Simulation summary

| formula | space group | case | method | remark | result | lab value |
|---|---|---|---|---|---|---|
| Ta3NbRu4 | Pmmm | at 1.5 GPa | r²SCAN | - | length of lattice vector a 3.048 Å; lattice parameter b 6.096 Å; unit-cell parameter c 6.791 Å; density 13.68 g/cc; mean nearest-neighbour distance 2.708 Å; minimum distance from Nb to its nearest neighbors 2.821 Å | - |
| tetragonal K2BiNbO6 | P4/mmm, #123 | - | GGA-PBEsol | - | average volume per atom 14 A^3/atom | - |
| rhombohedral InB3As4 | R3m, #160 | under 3 GPa pressure | GFN1-xTB (tight binding) | - | density of states within about 0.2 eV of the Fermi energy 0.213 states/eV per atom | - |
| monoclinic ordered Ga0.5Al0.5Sb0.25As0.75 | Cm, #8 | - | WC | - | calculated direct gap Eg,dir 0.462 eV | - |
| cubic LaLuAl2O6 | Fm-3m, #225 | - | r²SCAN | - | electron effective mass 0.50 mₑ | - |
| orthorhombic ordered SrHf0.5Zr0.5O3 | Pmm2, #25 | - | SevenNet-0 (machine-learned potential) | - | E_form -3.3 eV atom⁻¹ | - |
| Li4TiCrO6 | C2 | - | PBE+U | - | highest spin moment of any atom 2.060 Bohr magnetons | - |
| MnFeCo3Ni3 | P4mm | +1.5% uniaxial strain along [001] | GGA-PBEsol | - | ⟨ε⊥⟩ -0.463 % | - |
| Ga3AlS6 | R3 | - | GGA-PBEsol | without LO-TO splitting | highest Γ-point phonon frequency 381 cm^-1 | - |
| T′-La2PdO4 | I4/mmm | - | r2SCAN+rVV10 | doubtful | density of states within about 0.2 eV of the Fermi energy 0.265 states/eV per atom | - |
| monoclinic FeCo2 | C2/m, #12 | +3% biaxial (001) strain at constant perpendicular cell length | PW91 | - | magnetization M 2.0 μB/atom | - |
| TlGaSeTe | Fmmm | +0.8% uniaxial strain along [100] | GGA-PBEsol | - | maximum distance from Se to its first-shell neighbors 2.459 Å; ⟨ε⊥⟩ -0.220 % | - |
| L12 scandium trialuminide | - | under 12 GPa pressure | PET-MAD-S 1.6 (machine-learned potential) | - | average volume per atom 15 A^3/atom | - |
| tetragonal La2CoGeO6 | P4/mmm, #123 | - | MACE-MPA-0 (machine-learned potential) | - | c44 52.20 GPa | - |
| hexagonal RuIrGe | P6_3/mmc, #194 | - | SCAN | - | density of states within about 0.2 eV of the Fermi energy 0.625 states/eV per atom | - |
| aluminum | - | - | GGA-PBE | - | density of states within about 0.2 eV of the Fermi energy 0.412 states/eV per atom; average electron speed at the Fermi level 14.34 10⁵ m/s; GH 27.84 GPa; polycrystalline Young's modulus (Hill) 74.70 GPa; c11 110.6 GPa; c12 62.54 GPa | shear modulus 26 GPa (typical value), Young's modulus 70.3 GPa (99% purity), C11 108 GPa (fcc, single crystal, 298 K), C12 62.6 GPa (single crystal, 293 K, ultrasonic) |
| gallium(II) sulfide | - | two-dimensional (2D) nanosheet, under an in-plane biaxial strain of -3% | GGA-PBEsol | doubtful | mean nearest-neighbour distance 2.303 Å; minimum distance from Ga to its nearest neighbors 2.303 Å | - |
| tetragonal Ba3ZnP2Se | P4/mmm, #123 | - | MACE-MPA-0 (machine-learned potential) | - | min. optical phonon freq. at Γ (imag. as negative) 39.77 cm^-1 | - |
| orthorhombic FeCo2B | Pnma, #62 | - | WC | - | magnetization M 1.2 μB/atom | - |
| hexagonal RhCu | P-6m2, #187 | (0001) plane strained biaxially by -2% | CHGNet 0.3.0 (machine-learned potential) | - | strain-induced change in total energy 10.46 meV per atom; ⟨σ∥⟩ (tension positive) -6.717 GPa | - |
| molybdic oxide | - | two-dimensional (2D) nanosheet, under an in-plane biaxial strain of -0.8% | TPSS | - | calculated direct gap Eg,dir 2.723 eV | - |
| rhombohedral Pb2CGe | R3m, #160 | +1.8% [0001]/[1-100] shear strain | SCAN | doubtful: it includes the strain energy of another functional's geometry | strain-induced change in total energy 0.588 meV per atom | - |
| monoclinic WVO4 | P2_1/c, #14 | - | GGA-PBEsol | - | density of states within about 0.4 eV of the Fermi energy 0.577 states/eV per atom; degree of spin polarisation around EF 24.86 %; highest spin moment of any atom 1.636 Bohr magnetons | - |
| ordered SnS0.5Se0.5 | - | two-dimensional (2D) nanosheet, constrained to the Pb2SSe lattice | GGA-PBEsol | doubtful: the k-points may have missed a band edge, or a crossing of bands | electron affinity χ 3.5 eV | - |